Calculations on ZrSn3O8 (Immm) with DFT-LDA yield a mixing energy relative to SnO2 and ZrO2 in the P42/mnm structure of 23.77 meV/atom.